Calculated properties

LAK run on Ti_Zr in a stack of (010)-oriented m-ZrO2 between (001)-oriented TiN electrodes with an O excess of 5.5 nm⁻², monoclinic ZrO2 region, 10.7 Å away from the last atomic plane of the electrode at interface 1, bonded to 7×O, 9.2×10¹³ cm⁻² (remark: one site in one model; not checked against measurements) finished: formation energy at the electrode's Fermi level (against hcp Ti and hcp Zr) = 1.47 eV
r2SCAN run on F_i in an amorphous-SiO2 stack bounded by Ru(0001) electrodes, with 1.1 more O atoms per nm², 8.2 Å from the electrode's outer plane at interface 1, in the amorphous SiO2, 10.5×10¹³ per cm² (remark: one site in one model; includes another atom's leaving its site; a lone defect's would differ; only one void was searched; not checked against measurements) finished: formation energy at the electrode's Fermi level (against F2 molecules) = -2.85 eV